Calculated properties

Within DFT (LDA), Sb substituting for Po in NaLiPo in P4/nmm (1 in 8) (remark: doubtful: it includes the strain energy of another functional's geometry) is found to have a ΔE_sub of 1.59 eV. Si_Al (6-fold site) in Al3Cu2 in P-3m1 (site fraction 1/18) was studied in DFT-PBEsol, where its ΔE_sub equals 0.77 eV. Ta_Zr (site 2 of 2) in Zr3Y4O12 in P-1 (site fraction 1/6) was studied in optB88-vdW (remark: doubtful: it includes the strain energy of another functional's geometry), where its ΔE_sub equals 3.16 eV. Ta_Nb in NbLa2O5 in I4/m (site fraction 1/4) was studied in r2SCAN+rVV10, where its ΔE_sub equals -0.47 eV. Within mBEEF, Zr_Al (6-fold site) in δ-Ni2Al3 (site fraction 1/18) is found to have a ΔE_sub of 1.46 eV. Mn_Co in PdCoLaSb2 in Cmme (site fraction 1/6) was studied in PET-OMat-S (machine-learned potential), where its ΔE_sub equals 0.64 eV. Within SevenNet-l3i5 (machine-learned potential), C_O in Ti6NO in R-3 (site fraction 1/4) is found to have a ΔE_sub of 3.70 eV. Within SevenNet-0 (machine-learned potential), F_O in SrHOBr in C2/m (site fraction 1/8) is found to have a ΔE_sub of 0.62 eV. Within hybrid DFT (HSE06), Ni_Rh (next to 3 Cr and 9 Rh) in Rh3Cr in P-6m2 (site fraction 1/27) is found to have a ΔE_sub of 0.68 eV. Ru substituting for Ir (site 1 of 2) in SrIr2P2 in P32 (1 in 18) was studied in DFT (r2SCAN), where its ΔE_sub equals 0.30 eV. Within MS1, Pt substituting for Sn in kesterite Cu2ZnSnSe4 in I-4 (1 in 5) (remark: doubtful: it includes the strain energy of another functional's geometry) is found to have a ΔE_sub of 1.72 eV. Au substituting for Nb in Nb3Te4 in P63/m (1 in 12) was studied in MACE-MPA-0 (machine-learned potential), where its ΔE_sub equals 1.73 eV. Within hybrid DFT (HSE06), Sb_Sn in Sn4MoNb in I4/mcm (site fraction 1/16) is found to have a ΔE_sub of -0.29 eV. Within r2SCAN+D3(BJ), Mo substituting for Sr in tetragonal SrHfO3 in I4/mcm (1 in 8) (remark: doubtful: the cell's symmetry or starting geometry may have kept it from a lower structure) is found to have a ΔE_sub of 7.94 eV. Within r2SCAN+rVV10, Ru substituting for Ti in β-Ti3Au in Pm-3n (1 in 24) is found to have a ΔE_sub of -0.58 eV. Y_Ba in PdBaTe in P6_3/mmc (site fraction 1/8) was studied in hybrid DFT (HSE06), where its ΔE_sub equals 1.68 eV.